intermetallic Co2PtPd in Pmmm | PBE | magnetization M: 1.13 μB per atom